Computed values

At the DFT-HSE06 level, filled beta-Mn-type Mo3Ni2N (r2SCAN structure) shows a ballistic-limit conductance per cross-sectional area, current crossing the (001) plane of 0.186 ×10¹⁵ S/m², a ballistic-limit conductance per cross-sectional area, current crossing the (110) plane of 0.169 ×10¹⁵ S/m² and a ballistic-limit conductance per cross-sectional area, current crossing the (111) plane of 0.173 ×10¹⁵ S/m².

According to DFT-r2SCAN, half-Heusler MgPdSb (space group No. 216) (r2SCAN structure) has a ballistic-limit conductance per cross-sectional area, current crossing the (001) plane of 0.653 ×10¹⁵ S/m², a ballistic-limit conductance per cross-sectional area, current crossing the (110) plane of 0.641 ×10¹⁵ S/m² and a ballistic-limit conductance per cross-sectional area, current crossing the (111) plane of 0.675 ×10¹⁵ S/m².